Simulation summary

When Mo2V2C3 (#12) is calculated with r2SCAN meta-GGA, the G is 166 GPa and the elastic modulus is 409 GPa.
We ran r2SCAN meta-GGA on LuY2Ni (Pnma) and found that its bulk modulus is 54 GPa.
When barium aluminate (#162) is calculated with r2SCANh, the theoretical direct band gap is 5.99 eV, the ρ is 4.21 g cm⁻³ and the energy above the lowest-energy combination of other phases is 10 meV per atom. When BaAl2O4 (P63) is measured, the band gap is 5.8 eV (approximate) and the density is 3.99 g/cm³.
When Ru4Ti4Cu6LaO24 (#25) is calculated with r2SCAN meta-GGA, the ρ is 6.15 g cm⁻³, the energy above the lowest-energy combination of other phases is 18 meV per atom, the E_coh is 5.45 eV atom⁻¹ and the total DOS at the Fermi energy is 0.21 per eV per atom.
We ran r2SCAN+rVV10 on Mg10P4N13F (#8) and found that its enthalpy of formation is -1.2 eV atom⁻¹.
We ran HSEsol on Sn7In32TeS32 (#1) and found that its theoretical direct band gap is 0.95 eV, its theoretical energy gap including spin-orbit interaction is 0.71 eV, its ρ is 4.93 g cm⁻³ and its energy above the lowest-energy combination of other phases is 25 meV per atom.
We ran derived from HSE06, and from the study of doping limits (r2SCAN+rVV10, against HSE06's band edges) on Hg2SiO4 (#70) and found that its energy span from the hole-doping limit to the electron-doping limit is 2.71 eV.
We ran r2SCAN meta-GGA on Sr2BaIF5 (#129) and found that its theoretical electronic band gap is 4.3 eV.
When Cs2Ga2O(BO3)2 (C2221) is calculated with r2SCAN meta-GGA, the bulk modulus is 33 GPa.
We ran r2SCAN meta-GGA on Ti2Mo2Au6N3 (R-3m) and found that its bulk modulus is 203 GPa.
We ran r2SCAN+rVV10 on CuNa2SbS4 (#121) and found that its cell volume per atom is 24 Å3/atom.
When Ba3NdInO6 (R-3c) is calculated with HSE06 hybrid DFT (remark: 4f levels left out), the theoretical electronic band gap is 3.9 eV.
When Al4CuLiNa2Si2 (#139) is calculated with r2SCAN meta-GGA, the bulk modulus is 50 GPa.
When Zr2PO2 (#164) is calculated with r2SCAN meta-GGA, the net spin moment is 0.0 Bohr magnetons per atom.
We ran r2SCAN meta-GGA on a (001) slab of TaBr3Cl (#12) and found that its surface energy is 0.0 J/m2.
We ran r2SCAN+rVV10 on AgK2 (#164) and found that its net spin moment is 0.0 Bohr magnetons per atom.